Computed values

| Compound | System | Functional | Remark | Ferroelectric switching energy barrier [meV per formula unit] |
|---|---|---|---|---|
| Be-Sn co-doped wurtzite GaN with 12.5% Be and 12.5% Sn on the cation sites | no applied stress, one quasirandom Ga36Be6Sn6N48 supercell, lowest-energy route found for polarity inversion of 48 f.u., path unconstrained | r²SCAN+rVV10 | not checked against measurements | 109.9 |
| polar orthorhombic (Pca21) ZrO2 | (101) film at +1% biaxial strain, lowest unconstrained path found for polarization reversal in 32 formula units | HSE06 on r²SCAN+rVV10 geometries | not checked against measurements; its saddle is one of uniform reversal | 35.3 |